DFT results

1. 4H-silicon carbide, F_i–Be_Si pair, 4H phase, q = -1, Si lattice site with 4 Si–C distances of 1.89–1.90 Å: DFT (r2SCAN) ⟨q_Bader⟩ over 2 Si atoms at 3.1 Å from the defect centre 2.75 e, QTAIM charge of a single Si atom 3.2 Å away from the defect centre 2.76 e, QTAIM charge of a single Si atom 3.3 Å away from the defect centre 2.75 e, QTAIM charge of a single C atom 3.3 Å away from the defect centre -2.71 e, QTAIM charge of a single Si atom 3.4 Å away from the defect centre 2.74 e
2. siloxane-bridged α-quartz SiO2(0001), bare, surface Si atom (bonded to 4 O, and to O of the adsorbate; 0.3 Å below the adsorbate-free surface's top heavy atom) beside intact adsorbed AlMe2(OiPr), at a coverage of 0.70/nm²: r2SCAN on r2SCAN+rVV10 geometries Bader atomic charge q(Si) in the electronic ground state 3.24 e, QTAIM charge of Si in the presence of the core hole, including the hole's charge 3.44 e
3. β-Si3N4(10-10) surface with 4.5 NH2 and 4.5 NH groups per nm², surface Si atom (bonded to 3 N, and to S of the adsorbate; 1.7 Å below the adsorbate-free surface's top heavy atom) beside the adsorbed product of the step NH2* + H2S → SH* + NH3, at a coverage of 0.76/nm²: r2SCAN on r2SCAN+rVV10 geometries (remark: the product may have lower forms) Bader atomic charge q(Si) in the electronic ground state 2.97 e, QTAIM charge of Si in the presence of the core hole, including the hole's charge 2.56 e
4. Si(100)-(2×1), with one H on each dimer atom, surface Si atom (bonded to H and 2 Si; 0.1 Å above the adsorbate-free surface's top heavy atom) beside adsorbed atomic H, coverage 0.85 per nm²: r2SCAN on r2SCAN+rVV10 geometries (remark: a bond of the surface opens) Bader atomic charge q(Si) in the electronic ground state 0.57 e, site-resolved Si spin moment in the electronic ground state 0.26 μ_B